Crystal	Space group	System	Method	Remark	Result
Cd2Mg2S3Se	R3m	-	r2SCAN	-	ΔHf -1.19 eV atom⁻¹
IrCr3	Pm-3m	-	r2SCAN	-	avg. Fermi velocity vF 4.153 10⁵ m/s; GH 113.1 GPa; Young's modulus (Voigt–Reuss–Hill average) 301.7 GPa; C11 393.4 GPa; C12 257.1 GPa; C44 158.8 GPa
CrFCl2	Immm	(001) biaxial strain, ε = +2%	vdW-DF-C09	-	maximum atom-resolved spin moment 2.880 μB; total energy per atom referenced to zero strain 7.927 meV atom⁻¹; average of the two in-plane principal stresses (tension taken as positive) 3.461 GPa
Ti2PSb	P63/mmc	+1% uniaxial strain parallel to [11-20]	optB88-vdW	-	atomic volume 18.5 Å³ per atom
MnPbNaH6	F-43m	-	BEEF-vdW	-	compression modulus 33 GPa
Ni6PtCo	P-6m2	-	r2SCAN+rVV10	-	ΔHf 0.01 eV atom⁻¹
Sr2P2O5	Immm	-	mBEEF	-	theoretical smallest valence-to-conduction band gap at the same k-point 0.641 eV
Sn4AgPd15	P4/mmm	-	PET-OMat-S (machine-learned potential)	-	GH 46.01 GPa; Young's modulus (Voigt–Reuss–Hill average) 124.6 GPa; C11 180.3 GPa; C12 123.6 GPa; C13 124.0 GPa; C33 179.6 GPa
Ni5Pt2Fe3	P4/mmm	-	LDA	-	atomic volume 11.4 Å³ per atom
Zr2CoPd3Ge3	Amm2	-	SOGGA	doubtful: it includes the strain energy of another functional's geometry	ΔHf -0.69 eV atom⁻¹
Pb2Au5Ca	Immm	-	MACE-MPA-0 (machine-learned potential)	-	lowest zone-centre optic mode frequency (negative when imaginary) 34.47 cm⁻¹
Al5Cu6Ti	Cmmm	-	r2SCAN+rVV10+SOC	-	ΔHf -0.21 eV atom⁻¹